DFT results

Crystal, Space group, Case, Theory, Remark, Result
Y3In3HfSe8, R-3m, holes, r2SCAN+SOC, "The undoped crystal's own electrons and holes change the coefficient by 10 μV/K or more up to 10¹⁸ per cm³ at 600 K and up to 10¹⁹ at 900 K, and the second set's often at heavier doping and lower temperature too. Those values hang on the gap, and on giving electrons and holes the same relaxation time. r2SCAN usually makes a gap too narrow. HSE06 gives these bands a gap of 0.60 eV", thermopower S with 1e+18 carriers/cm³ at 300 K 329 μV/K; thermopower S with 1e+19 carriers/cm³ at 300 K 149 μV/K; thermopower S with 1e+20 carriers/cm³ at 300 K 42 μV/K
K2 O3 Pb2, I2₁3, -, HSE06+SOC, -, Seebeck coefficient at zero doping and 900 K with 1/τ(E) ∝ DOS(E) 623 μV/K